Calculated properties

| Crystal | Space group | Method | Lead of parallel spins over the best other order [meV per magnetic atom] |
|---|---|---|---|
| YCoGa | Pnma | DFT (r2SCAN) | -90.3 |